aluminum nitride, (Mg_Al + Mg_Al) complex, ground-state structure at each charge state q by hybrid DFT (HSE06) (remark: a charge isn't stable at this strain; not checked against measurements) -> CTL (+1/0) referenced to the valence band edge, +2% in-plane biaxial strain on (001) -0.231 eV